Computed values

With r2SCAN+rVV10//rev-vdW-DF2, we obtain for SiO/Mo(110) (remark: the same calculation in rev-vdW-DF2 missed its lab check) an adsorption energy (negative values indicate binding) of -3.79 eV and a formation energy referenced to gas-phase H₂O, SiH₄ and H₂ of -2.04 eV.
With HSE06 on r2SCAN geometries, we obtain for a Zn atom (bonded to 4 O; 2.46 Å from the defect) at interstitial H (charge +1; as a hydroxyl; nearest metals Zn at 2.3 Å, Zn at 2.5 Å, In at 2.5 Å, In at 2.6 Å and In at 2.8 Å) in a-InGaZnO₄ (remark: such values missed their lab check; a learned potential made the glass) a ⁶⁷Zn quadrupolar coupling constant C_Q of -23.5 MHz.
Calculations on the reaction HfCl4 → HfCl3* + Cl* (dissociative adsorption) on bare Cu(111) surface (lateral cell area of 0.88 nm²) with transition-state theory on rev-vdW-DF2//r2SCAN+rVV10 (remark: r2SCAN+rVV10 missed its lab check on barriers) yield a log₁₀ of the first-order rate constant for reaction from the adsorbed state, in s⁻¹, at 100 °C of 11.8 and a log₁₀ of the first-order rate constant for reaction from the adsorbed state, in s⁻¹, at 200 °C of 12.1.
With ωB97M-V//ωB97X-D3(BJ), we obtain for the gas-phase ion-pair formation e⁻ + RuCpEt(CO)2 → RuEt(CO)2⁺ + Cp⁻ + e⁻ (remark: not checked against measurements) a 0 K thermochemical threshold energy of 8.95 eV.
Calculations on a Na_Hf center in monoclinic HfO₂ (total magnetic moment 3 μB for q = +2 and 2 μB for q = +1) with r2SCAN (remark: the spin is unsure; the same atoms are lower as another defect; one charge would lose its carrier to a band; from an extrapolated curve; such values missed their lab check) yield an E_rel (q = +2, from the q = +1 geometry) of 0.63 eV and a SHR in charge state +2, from the geometry of charge state +1 of 20.
Calculations on the gas-phase reaction CH3CH2OH + Si(OCH3)(OSiH3)3 → Si(OH)(OSiH3)3 + CH3CH2OCH3 (second reactant: a molecular model of a methoxy group; surface modeled: silica) with PBE0-D3(BJ)//ωB97X-D3(BJ) (remark: not checked against measurements) yield a heat of reaction ΔH at 298 K of -16.3 kJ mol⁻¹.
Calculations on a C_Al center in alpha-Al₂O₃ (R-3c) (q = +3, S = 1, approximate C1 symmetry) with HSE06 yield a combined contribution of all aluminum atoms to the net spin magnetisation of -0.04 electrons, a combined contribution of all carbon atoms to the net spin magnetisation of 0.00 electrons and a combined contribution of all oxygen atoms to the net spin magnetisation of 2.04 electrons.
With vdW-DF2, we obtain for Hf(OEt)4 adsorbed on W(110), with half a layer of O in threefold hollows (2×1) (coverage 0.59 per nm², intact) a shortest interfacial Hf-O bond, adsorbate Hf to substrate O of 2.19 angstrom.
Calculations on the ligand transfer F* + TiCl4 → Cl* + TiFCl3, which hands Cl to a top Al atom (originally bonded to 5 F) on α-AlF3(11-20) (1.39 nm² cell) with RPBE//r2SCAN+rVV10 (remark: not checked against measurements; a ligand has nearly transferred in the adsorbed state) yield a ΔE_ads before reaction (negative if bound) of -0.24 eV.
With r2SCAN on r2SCAN+rVV10 geometries, we obtain for a proton attached to O at the 180° (21-30) domain boundary in wurtzite-type ZnO (IDB* wall with one kink per 2.5 unit cells, moving by kink propagation, q = +1, wall area per defect 89 Å²) (remark: not checked against measurements) an energy barrier for moving the defect-free domain wall over the same wall area of 0.486 eV.
Calculations on wurtzite GaN with Sc on 8.33% of the cation sites ((0001) film at 0% biaxial strain, one quasi-random Ga44Sc4N48 cell, uniform polarization reversal through the layered hexagonal structure) with HSE06 on r2SCAN+rVV10 geometries (remark: not checked against measurements) yield a transition-state energy for polarization switching, relative to the initial polar state of 515.0 meV per formula unit.
Calculations on the gas-phase reaction InH3(NMe3) → InH3 + NMe3 with a collision-limit estimate on r2SCAN-D4//PBE0-D3(BJ) (remark: not checked against measurements) yield a maximum possible log10 k∞ at 200 °C, k∞ in s⁻¹ of 7.1, a maximum possible log10 k∞ at 300 °C, k∞ in s⁻¹ of 8.8 and a maximum possible log10 k∞ at 400 °C, k∞ in s⁻¹ of 10.0.
Calculations on a Mo_Be center in wurtzite BeO (P6₃mc) with HSE06 (remark: less sure for a partly filled d or f shell; the host's gap may be too narrow) yield a transition level ε(0/-1) measured from the VBM of 6.81 eV, a transition level ε(0/-1) measured down from the CBM of 2.75 eV, a transition level ε(-1/-2) measured from the VBM of 8.24 eV, a transition level ε(-1/-2) measured down from the CBM of 1.33 eV, a transition level ε(-2/-3) measured from the VBM of 8.48 eV and a transition level ε(-2/-3) measured down from the CBM of 1.09 eV.
Calculations on zinc blende ZnO with uncompensated vacancies on 4.17% of the O sites (no applied stress or strain, modeled with a Zn₄₈O₄₆ cell) with r2SCAN+rVV10 (remark: not checked against measurements) yield a lattice constant a of 4.510 angstrom.
Calculations on gaseous Ru(C2H4)(CO)3 (name: tricarbonyl(ethylene)ruthenium) with B2GP-PLYP-D3(BJ)//ωB97X-D3(BJ) (remark: not checked against measurements) yield a vertical IP of 8.39 eV, a first adiabatic ionization energy of 7.60 eV, an EA_v of 0.92 eV, an EA_ad of 1.72 eV and an anion VDE of 2.40 eV.
With HSE06 on r2SCAN+rVV10 geometries, we obtain for a vacuum-separated ZrO₂ (100) slab containing 6 cation layers and constructed from the monoclinic structure (space group P21/c) (after adsorption of 1 H₂O per 28 Å² on each of the two surfaces) (remark: not checked against measurements; sensitive to the arrangement of H) a vacuum-level difference ΔE_vac between the two sides (absolute value) of 0.00 eV and a change in ionization potential relative to the bare film (from the bulk VBM, averaged over both surfaces) of -0.83 eV.
Calculations on CH₃NCH₂(a) → CH₂NCH₂(a) + H(a) on the Si-terminated (112) face of the tetragonal polymorph of WSi₂ with RPBE//rev-vdW-DF2 yield an ETS − E(gas-phase reactant) of -0.26 eV.
With r2SCAN+rVV10 on rev-vdW-DF2 geometries, we obtain for an ordered monolayer of the amine C4H11N (R-NH2 → RNH2*, R = butyl) on bare (101) surface of anatase TiO₂ (surface density 5.17 molecules per nm², 2 in each cell) (remark: this kind of calculation missed its lab check; such changes were mostly too negative) a work function shift relative to the uncoated surface, from the vacuum potential step in the absence of band bending of -2.94 eV.
With HSE06 + one-dimensional multiphonon theory, we obtain for the (v_N–Hᵢ) defect complex in wurtzite GaN (total magnetic moment 0 μB for q = +2 and 1 μB for q = +1) (remark: one charge is never the lowest (negative U); one vibration describes it poorly; such values missed their lab check badly, and real capture can be far faster) a hole-capture cross section of the +1 charge state at 300 K, direct multiphonon process of 9.5e-23 cm², a hole-capture cross section of the +1 charge state at 150 K, direct multiphonon process of 4.4e-24 cm², a hole-capture cross section of the +1 charge state at 450 K, direct multiphonon process of 9.9e-22 cm², a hole capture coefficient Cp at 300 K by direct multiphonon capture, initial charge state +1 of 9.6e-16 cm³/s and an Ea of the hole-capture cross-section σp(T) around 300 K (initial charge state q = +1) of 0.14 eV.
With r2SCAN+rVV10, we obtain for the reaction O-GaMe2* + O → O-GaMe(CH2)* + OH (hydrogen abstraction by a radical; following O-H* + GaMe3 → O-GaMe2* + CH4; the grafted Ga is bonded to one O and one OH of the surface) on hydroxylated β-Ga2O3(010), with 5.8 terminal OH and 5.8 bridging OH per nm² (1.37 nm² cell) (remark: not checked against measurements; its electronic state is in doubt) a reaction energy from separated reactants to adsorbed products, before desorption of -1.11 eV and a product desorption energy of 0.70 eV.
Calculations on N(CH₃)₃ adsorbed on the Al/Ni-terminated NiAl(110) surface with detailed balance with unit sticking on rev-vdW-DF2 (remark: this method missed its lab check on binding energies) yield a log10 k_des (s⁻¹) at 200 °C of 7.0, a log10 k_des (s⁻¹) at 300 °C of 8.6 and a log10 k_des (s⁻¹) at 400 °C of 9.8.
With PBE0-D3(BJ)//ωB97X-D3(BJ), we obtain for the dissociative (e,2e) reaction of gas-phase SeCl₃ leading to neutral SeCl₂ and the Cl⁺ ion (remark: not checked against measurements) a 0 K thermochemical threshold energy of 14.26 eV.
With DD-PBE0 on r2SCAN+rVV10 geometries, we obtain for Zr-doped CaTiO₃ perovskite (1 Zr replacing Ti per 8 f.u.) (stress-free P1 structure) (remark: not checked against measurements) a computed bandgap of 4.10 eV.
Calculations on the reaction Si-Si + H2 → Si-H + H-Si of one molecule with one Si-Si bond in hydrogenated amorphous silicon-carbon alloy (a-SiC:H) with 42 at.% H (model composition Si₄₀C₄₄H₆₀) (attack on Si bonded to 2 C and 2 Si at one representative 2.28 Å bond, displacing Si bonded to 3 C and 1 Si at 103°, 112° and 117° to the breaking bond) with r2SCAN+rVV10 (remark: barely checked against measurements; the glass is a bond-switching model; other bonds change too; probably about 0.2 eV too low, to judge by coupled cluster on molecules; leaves out any barrier to the bond's final parting) yield a relative TS energy ΔETS (w.r.t. the gas-phase reactant and guest-free glass) of 2.57 eV and a transition-state energy above the molecule's lowest state beside the bond of 2.46 eV.
With rev-vdW-DF2, we obtain for the reaction Me-amd* → CH3NC(CH3)NCH2* + H* on Al/Co-terminated CoAl(110) (Me-amd: N,N'-dimethylacetamidinate) (remark: the program warned about an electronic state) a stretched C-H bond length in the TS geometry (bond breaking) of 1.47 angstrom, an absolute value of the transition-state imaginary frequency, frozen slab of 743 cm-1, a total net Bader charge of the adsorbed species in the TS geometry of -1.40 e and a ZPE difference between transition state and initial state of -0.15 eV.
With ωB97M-V//ωB97X-D3(BJ), we obtain for the gas-phase dissociation Cu(OAc)⁺ → Cu + OAc⁺ (rearranged) (remark: not checked against measurements; the double hybrid and the other functionals disagree) a 0 K dissociation energy of 2.67 eV.
With r2SCAN + Boltzmann transport with a constant mean free path, we obtain for Chevrel phase CaMo₆S₈ (cell and coordinates from the r²SCAN meta-GGA) (remark: this method missed its lab check) an ordinary RH (B ∥ a, B → 0, 295 K) of 6.74 ×10⁻¹⁰ m³/C, an initial slope dρ_H/dB of the ordinary Hall resistivity at 295 K for B ∥ c (negative if electron-like) of 4.82 ×10⁻¹⁰ m³/C and a direction-averaged ordinary low-field Hall coefficient RH at 295 K (negative for electrons) of 6.10 ×10⁻¹⁰ m³/C.
Calculations on the reaction Si-H + H2 → Si-H + H2 of one molecule with one Si-H bond in hydrogenated amorphous silicon (a-Si:H) containing 10% hydrogen (H₁₂Si₁₀₈ supercell) (at one 1.49 Å bond picked for a low transition state, with the attacked Si bonded to 2 H and 2 Si, and the leaving H to 1 Si) with r2SCAN+rVV10 (remark: this method missed its lab check on reaction energies; a learned potential made the glass; some cells of the glass have a lower form; an exchange, so it measures only a rearrangement of the glass) yield a ΔrG at 25 °C and gas partial pressures of 1 bar each, with the by-product released as a gas of 0.00 eV, a ΔrG at 400 °C and gas partial pressures of 1 bar each, with the by-product released as a gas of 0.00 eV and a ΔrG at 900 °C and gas partial pressures of 1 bar each, with the by-product released as a gas of 0.00 eV.
Calculations on the (335) surface of TiN (Fm-3m) (unreconstructed, vicinal to N-ended (111), second lowest-energy edge termination in PBEsol at midway chemical potentials, whose least coordinated atom is Ti with 3 neighbours, with 1.3 fewer N atoms per period than the crystal and its terraces would have) with PBEsol (remark: not checked against measurements) yield a work function of 4.44 eV. When TiN (Fm-3m) is measured, the work function is 3.74 eV (approximate value).
With transition-state theory on optB88-vdW//r2SCAN+rVV10, we obtain for trimethylindium adsorbed on a full inhibitor layer of (dimethylamino)trimethylsilane (bound by SiMe3(NMe2) + H* → SiC3H9* + C2H7N; 2.8 per nm²) on a-SiO₂ (4.1 OH/nm²) (cell footprint 1.45 nm², gas pressure set to 10 Pa) (remark: not checked against measurements; one patch of a glass that a learned potential made; the slab has a lower form; with estimated vibrations) a log10 θ_mol,eq (fractional, non-reactive) at 250 °C of -6.1.
Calculations on RuO4 adsorbed on a full inhibitor layer of butanethiol (bound by BuSH → C4H9S* + ½ H2; 5.7 per nm²) on bare Ru(0001) surface (slab cell with a surface area of 1.57 nm²) with optB88-vdW//r2SCAN+rVV10 (remark: not checked against measurements; it binds more strongly between the inhibitors; the adsorbed precursor is ionized, so this holds only at about one per cell) yield an E_ads of the molecule (negative = bound) of -1.19 eV.
Calculations on InP (F-43m) (in tension along [211], other stresses relaxed) with r2SCAN yield a relative change in volume ΔV/V0 under 1% tensile strain of 0.4 %, a relative change in volume ΔV/V0 under 2.5% tensile strain of 1.1 %, a relative change in volume ΔV/V0 under 5% tensile strain of 2.3 %, a relative change in volume ΔV/V0 under 7.5% tensile strain of 3.5 %, a relative change in volume ΔV/V0 under 10% tensile strain of 4.7 % and a relative change in volume ΔV/V0 under 12.5% tensile strain of 6.1 %.